DFT results

| formula | system | method | remark | result |
|---|---|---|---|---|
| bare GaAs(110) | etch step (*As)2(*AsH)GaF → the surface without it + GaF(g) (GaF leaving; once the site has reacted with 1 HF), 1.35 nm² cell | RPBE//r²SCAN+rVV10 | not checked against measurements; a spin crossing wasn't calculated; it's only for a move to another site; the saddle may be that of another motion | max(E_later − E_earlier) over all pairs of states on the reaction pathway, desorption included 2.17 eV |
| bare α-quartz SiO2(0001) reconstructed into surface Si–O–Si bridges | etch step (*O)2SiF2 + HF(g) + NH3(g) → (*O)SiF3 + *OH + NH3(g) (HF breaking the Si-O back bond, with NH3 as the proton's relay; once the site has reacted with 2 HF), in-plane cell area of 1.44 nm² | RPBE//r²SCAN+rVV10 | r2SCAN+rVV10 missed its lab check on barriers; a barrierless path may exist; a better way to the gas may need less; a higher saddle may lie on the way; the saddle covers only a later part of the step | max(E_later − E_earlier) over all pairs of states on the reaction pathway, desorption included 0.41 eV |
| outward hopping of H atoms at the stepped (10-15) facet of Ru | least tightly bound of 10 adsorbed H per cell (9.9 per nm²), returning to its most stable surface site from its most stable site up to 2.15 Å below, with the others kept on the surface | rev-vdW-DF2 | not checked against measurements | effective barrier for the overall process, ZPE not included 0.33 eV; ZPE correction to the activation energy 0.05 eV; pre-exp. factor (300 °C) 8.6e+12 s⁻¹ |
| outward migration of N at the tetragonal MoSi2(110) surface with mixed Mo/Si termination | most weakly bound atom of a 9.3 atoms/nm² N adlayer (5 per cell), the rest remaining adsorbed, from its most stable site at a depth of 2.15–4.3 Å to its most stable subsurface site within 2.15 Å of the surface | rev-vdW-DF2 | not checked against measurements; the layer reconstructs the surface, and other reconstructions may be lower | effective barrier for the overall process, ZPE not included 0.91 eV; ZPE correction to the activation energy -0.03 eV; pre-exp. factor (300 °C) 9.4e+12 s⁻¹ |
| F-terminated wurtzite ZnO(10-10) with 11.9 F/nm² | ligand transfer F* + AlCl(CH3)2 → Cl* + AlF(CH3)2, which hands Cl to a top Zn atom (originally bonded to 4 F and 1 O; already with 1 Cl in place of as many F), cell area 1.34 nm² | r²SCAN+rVV10 | this method missed its lab check on barriers; a higher saddle may lie on the way; a lower path may exist; a more strongly bound state lies off this path; the surface is metastable, as it has a lower form | largest cumulative energy rise from any state to a later one on the reaction and desorption pathway 1.76 eV |
| inward hopping of N at the Al termination of NiAl(100) | θ_N = 4.5 nm⁻² (3 atoms/cell), least-bound adatom, IS: lowest on-surface minimum, FS: lowest subsurface minimum at depth ≤ 2.15 Å, rest of the adlayer still adsorbed | BEEF-vdW on rescaled rev-vdW-DF2 geometries | not checked against measurements | effective barrier for the overall process, ZPE not included 1.90 eV |
| C in-diffusion at the Si-terminated (011) surface of MnP-type RhSi | axis convention b < a < c, θ(C) = 1.3 nm⁻², hop from the preferred site 0–2.15 Å deep to the preferred site 2.15–4.3 Å deep | rev-vdW-DF2 | not checked against measurements | effective barrier for the overall process, ZPE not included 1.18 eV; ZPE correction to the activation energy -0.07 eV; pre-exp. factor (300 °C) 1.4e+13 s⁻¹ |
| F out-diffusion at Si-terminated Mo3Si(110) | least tightly bound of 7 adsorbed F per cell (10.3 per nm²), returning to its most stable surface site from its most stable site up to 2.15 Å below, with the others kept on the surface | BEEF-vdW on rescaled rev-vdW-DF2 geometries | not checked against measurements; the saddle leads to a state with another adatom moved | effective barrier for the overall process, ZPE not included 0.20 eV |